Relaxed structures from a DFT study of Co on Al's site in Ga3AlAs4 (P-43m)

They can include metastable forms and reference structures, such as a clean host or a free molecule. Learned potentials proposed many of the starting structures, and made any amorphous part.

A periodic cell (Al5As24CoGa18, net moment 4 μB), relaxed in DD-RSH-CAM with forces of up to 0.13 eV/Å left:
48
Lattice="-5.6712 -5.6712 5.6712 -5.6712 5.6712 5.6712 -5.6712 0 -11.3425" pbc="T T T"
As -7.09 1.409 -7.085
Ga -8.522 -2.863 -5.674
Al -5.683 -0.006 -5.682
Ga -8.506 2.864 -5.697
As -7.096 -1.424 -4.27
As -9.921 1.435 -4.273
As -4.277 1.418 -4.277
As -9.91 -4.282 -4.208
Ga -14.141 -0.022 -2.86
Ga -8.514 0.003 -2.851
Ga -2.859 0.01 -2.867
Ga -11.337 -2.85 -2.84
Ga -5.676 -2.833 -2.836
Ga -11.325 2.856 -2.841
As -7.074 -4.248 -1.394
As -15.572 -1.381 -1.435
As -9.935 -1.406 -1.418
As -4.264 -1.407 -1.427
As -12.75 1.416 -1.42
As -7.085 1.414 -1.425
As -9.919 4.26 -1.406
Ga -8.514 -2.826 -0.002
Al -11.335 0.008 0.008
Al -5.681 -0.003 -0.008
Co -0.004 0.002 0
Ga -8.498 2.835 0.001
As -12.757 -1.406 1.414
As -7.087 -1.414 1.42
As -9.923 1.42 1.421
As -4.276 1.416 1.401
As -7.08 4.265 1.413
As -1.463 -1.395 1.464
Ga -5.684 -2.859 2.843
Ga -11.341 -2.824 2.83
Ga -8.503 0.006 2.848
Ga -5.653 2.863 2.837
Ga -14.151 0.007 2.863
Ga -2.879 0.011 2.859
As -7.128 -4.282 4.232
As -9.928 -1.41 4.268
As -4.283 -1.427 4.275
As -7.077 1.438 4.258
Ga -8.503 -2.851 5.658
Al -11.333 0.008 5.679
Al -5.672 0.018 5.671
Ga -8.504 2.86 5.665
As -7.062 -1.426 7.058
As -9.915 1.414 7.096

A periodic cell (Al5As24CoGa18, charge -1, net moment 3 μB), relaxed in DD-RSH-CAM:
48
Lattice="-5.6712 -5.6712 5.6712 -5.6712 5.6712 5.6712 -5.6712 0 -11.3425" pbc="T T T"
As -7.08 1.408 -7.104
Al -5.669 0.004 -5.689
Ga -8.508 2.832 -5.704
Ga -8.512 -2.833 -5.648
As -7.073 -1.398 -4.257
As -9.929 1.425 -4.257
As -4.268 1.421 -4.27
As -9.92 -4.244 -4.248
Ga -11.317 -2.833 -2.84
Ga -5.669 -2.826 -2.832
Ga -8.51 0.007 -2.84
Ga -2.834 0.03 -2.837
Ga -11.375 2.833 -2.835
As -7.076 -4.25 -1.404
As -9.93 -1.394 -1.401
As -4.245 -1.414 -1.418
As -12.771 1.406 -1.405
As -7.085 1.418 -1.417
As -9.926 4.255 -1.426
Ga -8.508 -2.826 -0.002
Al -11.357 0.006 0.01
Al -5.659 0.006 -0.01
Ga -8.508 2.843 -0.003
As -12.77 -1.414 1.416
As -7.086 -1.395 1.399
As -9.929 1.419 1.415
As -4.243 1.407 1.404
As -7.091 4.253 1.424
Ga -11.346 -2.826 2.829
Ga -5.697 -2.832 2.837
Ga -14.182 0.03 2.834
Ga -8.505 0.006 2.837
Ga -2.836 -0.033 2.833
Ga -5.641 2.833 2.833
As -7.094 -4.244 4.245
As -9.943 -1.398 4.255
As -4.268 -1.418 4.267
As -7.086 1.425 4.254
As -4.253 4.248 4.251
Ga -8.503 -2.833 5.643
Co -5.673 -5.665 5.671
Al -11.348 0.003 5.688
Al -5.674 0.007 5.671
Ga -8.508 2.832 5.7
As -7.077 -1.42 7.075
As -9.936 1.408 7.101
As -7.092 4.247 7.09
Ga -8.509 -0.032 8.507

A periodic cell (Al5As24CoGa18, charge -2, net moment 2 μB), relaxed in DD-RSH-CAM with forces of up to 0.13 eV/Å left:
48
Lattice="-5.6712 -5.6712 5.6712 -5.6712 5.6712 5.6712 -5.6712 0 -11.3425" pbc="T T T"
As -9.95 -1.424 -7.062
As -7.075 1.403 -7.11
Al -5.665 0.006 -5.692
Ga -8.508 2.847 -5.735
Ga -8.546 -2.863 -5.618
As -9.998 -4.31 -4.322
As -7.084 -1.39 -4.264
As -9.932 1.449 -4.262
Ga -11.292 -2.861 -2.873
Ga -5.677 -2.808 -2.827
Ga -8.518 0.021 -2.844
Ga -2.802 0.073 -2.806
Ga -11.405 2.847 -2.836
As -7.082 -4.246 -1.404
As -9.939 -1.39 -1.409
As -4.235 -1.407 -1.421
As -12.779 1.405 -1.399
As -7.081 1.429 -1.418
As -9.922 4.261 -1.436
Ga -8.509 -2.808 -0.001
Al -11.364 0.006 0.011
Al -5.654 0.006 -0.012
Ga -8.508 2.856 -0.002
As -9.934 -4.245 1.404
As -12.782 -1.408 1.421
As -7.079 -1.391 1.408
As -1.423 -1.393 1.422
As -9.936 1.429 1.417
As -4.236 1.404 1.396
As -7.095 4.26 1.435
Ga -11.34 -2.808 2.826
Ga -2.846 -0.051 2.841
Ga -8.499 0.022 2.842
Ga -14.214 0.074 2.804
Ga -5.611 2.846 2.832
Ga -5.722 -2.86 2.869
As -7.016 -4.31 4.318
As -9.931 -1.391 4.263
As -7.083 1.449 4.26
Ga -8.468 -2.863 5.614
Al -11.351 0.005 5.692
Al -5.672 0.011 5.671
Ga -8.508 2.848 5.731
Co -5.67 5.547 5.667
As -7.064 -1.425 7.06
As -9.94 1.404 7.107
Ga -8.498 -0.049 8.498
As -9.919 -1.395 9.916

A periodic cell (Al5As24CoGa18, charge -2, net moment 2 μB), relaxed in DD-RSH-CAM:
48
Lattice="-5.6712 -5.6712 5.6712 -5.6712 5.6712 5.6712 -5.6712 0 -11.3425" pbc="T T T"
As -7.078 1.402 -7.104
Al -5.655 0.004 -5.689
Ga -8.509 2.821 -5.708
Ga -8.514 -2.844 -5.644
As -7.072 -1.384 -4.27
As -9.931 1.423 -4.257
As -9.924 -4.247 -4.249
Ga -11.316 -2.842 -2.841
Ga -5.675 -2.802 -2.831
Ga -14.172 -0.026 -2.838
Ga -8.51 0.001 -2.838
Ga -2.836 0.032 -2.838
Ga -11.38 2.819 -2.833
As -7.076 -4.25 -1.402
As -9.944 -1.382 -1.396
As -4.239 -1.41 -1.415
As -12.768 1.399 -1.393
As -7.086 1.429 -1.429
As -9.929 4.259 -1.433
Ga -8.506 -2.8 -0.003
Al -11.351 0.006 0.033
Al -5.668 0.007 -0.032
Ga -8.507 2.864 -0.003
As -9.934 -4.25 1.396
As -12.779 -1.411 1.416
As -7.073 -1.383 1.396
As -9.926 1.429 1.422
As -4.248 1.4 1.394
As -7.089 4.258 1.433
Ga -11.338 -2.803 2.826
Ga -5.699 -2.842 2.839
Ga -14.18 0.032 2.837
Ga -8.507 0.001 2.835
Ga -2.842 -0.027 2.833
Ga -5.637 2.82 2.832
As -7.092 -4.247 4.247
As -4.244 4.239 4.239
As -9.945 -1.385 4.269
As -4.272 -1.43 4.272
As -7.086 1.423 4.257
Ga -8.502 -2.843 5.64
Al -11.362 0.003 5.689
Al -5.671 0.008 5.67
Ga -8.509 2.819 5.705
Co -5.673 5.657 5.671
As -7.068 -1.431 7.066
As -9.941 1.401 7.104
As -7.1 4.235 7.099

A periodic cell (Al5As24CoGa18, charge -4), relaxed in DD-RSH-CAM:
48
Lattice="-5.6712 -5.6712 5.6712 -5.6712 5.6712 5.6712 -5.6712 0 -11.3425" pbc="T T T"
Ga -8.468 -0.066 -8.517
As -7.067 1.424 -7.116
Al -5.668 0.026 -5.695
Ga -8.53 2.893 -5.749
Co -11.279 -5.643 -5.584
Ga -8.514 -2.788 -5.626
Al -11.316 0.005 -5.643
As -9.902 -4.237 -4.26
As -7.053 -1.361 -4.253
As -9.92 1.457 -4.259
Ga -11.29 -2.803 -2.865
Ga -8.522 0.008 -2.85
Ga -11.407 2.89 -2.861
Ga -5.664 -2.815 -2.809
Ga -14.176 -0.07 -2.783
Ga -2.79 0.08 -2.805
As -9.932 -1.371 -1.388
As -4.226 -1.412 -1.409
As -12.766 1.425 -1.393
As -7.078 1.42 -1.408
As -9.942 4.279 -1.424
Ga -8.493 -2.816 0.013
Al -11.368 0.01 0.008
Al -5.653 0.016 -0.01
Ga -8.509 2.851 -0.002
As -1.395 -1.377 1.35
As -9.922 -4.244 1.415
As -12.78 -1.393 1.409
As -7.065 -1.399 1.419
As -9.936 1.432 1.423
As -4.237 1.394 1.414
As -7.082 4.246 1.425
Ga -11.345 -2.818 2.833
Ga -14.191 0.046 2.83
Ga -8.495 0.046 2.846
Ga -5.612 2.829 2.844
Ga -5.711 -2.89 2.862
As -7.009 -4.315 4.327
As -9.926 -1.407 4.264
As -4.276 -1.406 4.266
As -12.733 1.419 4.293
As -7.066 1.437 4.283
As -4.331 4.312 4.291
Ga -8.478 -2.891 5.622
Al -11.341 0.012 5.698
Ga -8.508 2.814 5.735
As -7.079 -1.409 7.064
As -9.923 1.379 7.123

A periodic cell (Al5As24CoGa18, charge -4, net moment 2 μB), relaxed in DD-RSH-CAM:
48
Lattice="-5.6712 -5.6712 5.6712 -5.6712 5.6712 5.6712 -5.6712 0 -11.3425" pbc="T T T"
As -7.093 -1.406 -9.917
Ga -8.503 -0.044 -8.491
As -9.947 -1.409 -7.057
As -7.075 1.414 -7.099
Co -11.331 -5.655 -5.654
Al -11.328 0.011 -5.655
Al -5.671 0.013 -5.691
Ga -8.501 2.861 -5.706
Ga -8.501 -2.813 -5.64
As -12.731 -1.41 -4.276
As -7.063 -1.378 -4.252
As -9.924 1.446 -4.254
As -9.899 -4.241 -4.233
Ga -11.307 -2.815 -2.837
Ga -5.666 -2.825 -2.819
Ga -14.151 -0.045 -2.821
Ga -8.512 0.018 -2.841
Ga -2.83 0.049 -2.837
Ga -11.369 2.861 -2.828
As -7.063 -4.245 -1.381
As -9.927 -1.38 -1.391
As -4.239 -1.407 -1.41
As -12.753 1.41 -1.393
As -7.078 1.43 -1.411
As -9.922 4.268 -1.41
Ga -8.498 -2.823 0.01
Al -11.349 0.011 0.019
Al -5.657 0.017 -0.011
Ga -8.497 2.844 0.008
As -9.944 -4.244 1.398
As -12.76 -1.404 1.42
As -7.071 -1.386 1.408
As -9.925 1.431 1.426
As -4.24 1.399 1.409
As -7.076 4.263 1.429
Ga -11.332 -2.823 2.84
Ga -5.689 -2.84 2.84
Ga -14.168 0.034 2.848
Ga -5.632 2.837 2.833
Ga -8.49 0.032 2.851
As -7.087 -4.246 4.251
As -9.931 -1.388 4.271
As -7.068 1.444 4.277
Ga -8.499 -2.842 5.647
Al -11.336 0.018 5.7
Ga -8.511 2.837 5.712
As -9.922 1.397 7.117
As -9.924 -1.402 9.924

A periodic cell (Al5As24CoGa18, charge -3, net moment 1 μB), relaxed in DD-RSH-CAM:
48
Lattice="-5.6712 -5.6712 5.6712 -5.6712 5.6712 5.6712 -5.6712 0 -11.3425" pbc="T T T"
As -9.933 -1.43 -7.063
As -7.073 1.391 -7.122
As -9.946 4.278 -7.029
Al -5.661 -0.001 -5.707
Ga -8.512 2.812 -5.736
Ga -8.54 -2.879 -5.601
As -9.982 -4.322 -4.3
As -12.733 -1.428 -4.264
As -7.065 -1.399 -4.264
As -9.937 1.433 -4.257
As -4.285 1.414 -4.285
As -12.689 4.284 -4.283
Ga -11.28 -2.879 -2.863
Ga -5.666 -2.811 -2.821
Ga -14.194 -0.07 -2.811
Ga -8.518 0.007 -2.843
Ga -2.835 0.038 -2.84
Ga -11.414 2.814 -2.834
As -7.076 -4.25 -1.392
As -9.945 -1.396 -1.391
As -4.221 -1.413 -1.404
As -12.786 1.39 -1.378
As -7.089 1.424 -1.43
As -9.923 4.242 -1.442
Ga -8.51 -2.812 0.003
Al -11.357 0.007 0.035
Al -5.647 0.013 -0.031
Ga -8.5 2.862 0.001
As -12.79 -1.419 1.416
As -7.069 -1.368 1.384
As -9.919 1.424 1.423
As -4.23 1.397 1.397
As -7.074 4.251 1.451
Ga -11.345 -2.807 2.823
Ga -5.705 -2.817 2.84
Ga -2.815 -0.077 2.808
Ga -8.493 -0.003 2.848
Ga -14.201 0.07 2.821
Ga -5.586 2.845 2.863
As -7.12 -4.217 4.222
As -9.959 -1.371 4.272
As -7.078 1.431 4.259
Co -5.746 -5.627 5.578
Ga -8.499 -2.816 5.635
Al -11.356 0.011 5.711
Al -5.674 0.002 5.667
Ga -8.471 2.85 5.75
As -9.929 1.405 7.117

A periodic cell (Al5As24CoGa18, charge -3, net moment 1 μB), relaxed in DD-RSH-CAM:
48
Lattice="-5.6712 -5.6712 5.6712 -5.6712 5.6712 5.6712 -5.6712 0 -11.3425" pbc="T T T"
As -7.079 1.399 -7.108
Al -11.34 0.003 -5.67
Al -5.666 0.007 -5.692
Ga -8.505 2.834 -5.709
Ga -8.512 -2.84 -5.642
As -7.072 -1.388 -4.265
As -9.931 1.432 -4.259
As -9.918 -4.255 -4.244
Ga -11.314 -2.837 -2.841
Ga -5.673 -2.82 -2.832
Ga -8.514 0.008 -2.842
Ga -2.84 0.03 -2.843
Ga -11.378 2.831 -2.83
As -7.07 -4.247 -1.393
As -9.938 -1.387 -1.397
As -4.246 -1.413 -1.413
As -12.772 1.394 -1.398
As -7.088 1.426 -1.42
As -9.932 4.259 -1.429
Ga -8.508 -2.818 -0.001
Al -11.354 0.006 0.02
Al -5.664 0.01 -0.021
Co -0.006 0.002 -0.003
Ga -8.511 2.849 -0.003
As -9.945 -4.246 1.396
As -12.774 -1.411 1.413
As -7.077 -1.388 1.398
As -1.425 -1.424 1.426
As -9.93 1.425 1.419
As -4.247 1.397 1.399
As -7.088 4.254 1.424
Ga -11.346 -2.819 2.828
Ga -5.696 -2.839 2.835
Ga -14.176 0.031 2.84
Ga -8.499 0.014 2.839
Ga -2.844 -0.046 2.835
Ga -5.634 2.833 2.831
As -7.097 -4.252 4.241
As -9.942 -1.39 4.26
As -4.278 -1.425 4.276
As -7.078 1.429 4.261
Ga -8.504 -2.84 5.641
Al -11.351 0.004 5.69
Ga -8.507 2.831 5.705
As -7.068 -1.424 7.064
As -9.935 1.4 7.099
Ga -8.501 -0.043 8.501
As -9.919 -1.418 9.918

A periodic cell (Al5As24CoGa18, net moment 4 μB), relaxed in DD-RSH-CAM:
48
Lattice="-5.6712 -5.6712 5.6712 -5.6712 5.6712 5.6712 -5.6712 0 -11.3425" pbc="T T T"
Ga -8.494 -0.013 -8.517
As -7.077 1.405 -7.09
Ga -8.511 -2.83 -5.684
Al -5.664 0.003 -5.675
Ga -8.513 2.828 -5.69
As -7.083 -1.406 -4.258
As -9.933 1.417 -4.262
As -9.918 -4.212 -4.221
As -12.756 4.228 -4.241
Ga -11.341 -2.812 -2.823
Ga -5.674 -2.835 -2.831
Ga -8.508 0.007 -2.84
Ga -2.825 -0.002 -2.841
Ga -11.355 2.824 -2.826
As -7.095 -4.251 -1.409
As -9.934 -1.389 -1.406
As -4.253 -1.409 -1.413
As -12.766 1.4 -1.408
As -7.077 1.419 -1.422
As -9.93 4.248 -1.408
Ga -8.508 -2.815 -0.002
Al -11.351 0.005 0.013
Al -5.666 0.006 -0.012
Ga -8.506 2.831 -0.001
As -9.921 -4.25 1.406
As -12.765 -1.412 1.411
As -7.083 -1.39 1.402
As -9.937 1.421 1.418
As -4.248 1.403 1.404
As -7.083 4.25 1.409
Ga -11.341 -2.834 2.828
Ga -5.679 -2.814 2.819
Ga -14.189 -0.005 2.838
Ga -8.507 0.007 2.836
Ga -5.654 2.827 2.825
As -7.095 -4.214 4.224
As -4.264 4.237 4.249
As -9.934 -1.403 4.254
As -4.259 -1.403 4.253
As -7.08 1.418 4.259
Co -5.675 -5.656 5.674
Ga -8.504 -2.83 5.671
Al -11.35 0.002 5.674
Al -5.673 -0.002 5.671
Ga -8.504 2.827 5.682
As -7.089 -1.402 7.086
As -9.94 1.404 7.09
Ga -8.522 -0.015 8.514

A periodic cell (Al5As24CoGa18, charge +2, net moment 2 μB), relaxed in DD-RSH-CAM with forces of up to 0.13 eV/Å left:
48
Lattice="-5.6712 -5.6712 5.6712 -5.6712 5.6712 5.6712 -5.6712 0 -11.3425" pbc="T T T"
As -7.084 1.411 -7.084
Ga -8.496 -2.844 -5.704
Al -5.668 -0.011 -5.671
Ga -8.501 2.84 -5.693
As -7.089 -1.415 -4.265
As -9.923 1.44 -4.274
As -4.263 1.424 -4.257
As -9.881 -4.234 -4.221
Ga -14.146 -0.022 -2.858
Ga -8.514 -0.005 -2.853
Ga -11.316 2.854 -2.852
Ga -11.367 -2.853 -2.847
Ga -2.861 -0.033 -2.847
Ga -5.674 2.83 -2.835
As -7.089 -4.241 -1.415
As -15.562 -1.361 -1.418
As -9.929 -1.412 -1.427
As -4.278 -1.414 -1.412
As -12.745 1.429 -1.438
As -7.085 1.412 -1.415
As -9.923 4.268 -1.406
Ga -8.514 -2.842 -0.002
Al -11.335 0.001 -0.006
Al -5.684 -0.011 0.007
Ga -8.498 2.822 0.001
As -12.745 -1.41 1.401
As -7.094 -1.422 1.431
As -1.467 -1.373 1.437
As -9.923 1.417 1.411
As -4.277 1.427 1.423
As -7.079 4.274 1.414
Ga -5.649 -2.859 2.848
Ga -14.153 -0.036 2.844
Ga -8.502 -0.002 2.85
Ga -11.344 2.824 2.828
Ga -5.671 2.855 2.849
Ga -2.871 -0.002 2.855
As -7.149 -4.239 4.24
As -9.934 -1.403 4.263
As -4.276 -1.404 4.273
As -7.081 1.441 4.263
Ga -8.527 -2.836 5.689
Al -11.348 0.002 5.667
Al -5.672 0.016 5.672
Ga -8.511 2.842 5.665
Co -5.672 5.667 5.671
As -7.069 -1.403 7.063
As -9.922 1.415 7.091

A periodic cell (Al5As24CoGa18, charge +2), relaxed in DD-RSH-CAM:
48
Lattice="-5.6712 -5.6712 5.6712 -5.6712 5.6712 5.6712 -5.6712 0 -11.3425" pbc="T T T"
As -7.078 1.41 -7.084
Ga -8.484 -2.821 -5.699
Al -5.666 -0.003 -5.662
Ga -8.493 2.834 -5.644
As -7.083 -1.411 -4.257
As -9.914 1.413 -4.254
As -9.882 -4.238 -4.227
Ga -14.152 0.031 -2.856
Ga -2.865 -0.025 -2.856
Ga -11.365 -2.83 -2.833
Ga -8.496 -0.005 -2.833
Ga -11.289 2.845 -2.834
Ga -5.671 2.829 -2.831
As -7.08 -4.241 -1.413
As -15.556 -1.431 -1.447
As -9.918 -1.414 -1.418
As -4.279 -1.402 -1.412
As -12.746 1.423 -1.423
As -7.087 1.422 -1.412
As -9.92 4.272 -1.407
Ga -8.508 -2.839 -0.004
Al -11.33 0.002 -0.004
Al -5.695 0.003 0.004
Co -0.006 0.001 0.001
Ga -8.506 2.831 -0.002
As -9.934 -4.241 1.408
As -12.739 -1.408 1.41
As -7.1 -1.417 1.418
As -9.925 1.422 1.41
As -4.272 1.421 1.421
As -7.09 4.273 1.405
As -1.47 -1.442 1.456
Ga -5.651 -2.829 2.827
Ga -14.148 -0.027 2.85
Ga -8.52 -0.007 2.831
Ga -11.345 2.83 2.826
Ga -5.722 2.846 2.833
Ga -2.864 0.028 2.854
As -7.134 -4.237 4.224
As -9.933 -1.413 4.254
As -4.272 -1.417 4.268
As -7.098 1.411 4.253
Ga -8.522 2.836 5.634
Ga -8.528 -2.823 5.694
Al -11.345 0 5.66
Al -5.671 0.023 5.672
As -7.075 -1.413 7.074
As -9.934 1.413 7.085

A periodic cell (Al5As24CoGa18, charge +1, net moment 3 μB), relaxed in DD-RSH-CAM with forces of up to 0.13 eV/Å left:
48
Lattice="-5.6712 -5.6712 5.6712 -5.6712 5.6712 5.6712 -5.6712 0 -11.3425" pbc="T T T"
As -7.122 -1.387 -9.874
As -7.096 1.41 -7.084
Ga -8.524 -2.874 -5.678
Al -5.688 -0.013 -5.674
Ga -8.505 2.858 -5.696
As -7.103 -1.425 -4.264
As -9.924 1.442 -4.275
As -4.281 1.425 -4.278
As -9.904 -4.278 -4.197
Ga -14.139 -0.032 -2.86
Ga -8.517 0.002 -2.855
Ga -2.862 0.006 -2.869
Ga -11.347 -2.859 -2.841
Ga -11.32 2.851 -2.835
As -7.075 -4.239 -1.396
As -15.572 -1.37 -1.431
As -9.932 -1.404 -1.426
As -4.265 -1.399 -1.424
As -12.748 1.421 -1.424
As -7.084 1.416 -1.421
As -9.921 4.269 -1.397
Ga -8.516 -2.832 -0.002
Al -11.33 0 0.003
Al -5.683 -0.009 -0.003
Co -0.006 0.002 -0.001
Ga -8.494 2.828 0.002
As -12.754 -1.397 1.41
As -7.093 -1.407 1.42
As -9.922 1.424 1.416
As -4.273 1.424 1.405
As -7.077 4.279 1.41
Ga -5.686 -2.863 2.84
Ga -11.345 -2.833 2.83
Ga -11.343 2.832 2.835
Ga -5.655 2.859 2.837
Ga -14.148 -0.004 2.868
Ga -8.498 0.004 2.852
Ga -2.88 -0.005 2.857
As -7.129 -4.274 4.222
As -9.928 -1.405 4.262
As -4.285 -1.424 4.276
As -7.076 1.448 4.263
Ga -8.503 -2.861 5.65
Al -11.33 0.006 5.672
Al -5.673 0.013 5.671
Ga -8.504 2.861 5.667
As -7.065 -1.422 7.054
As -9.913 1.419 7.097
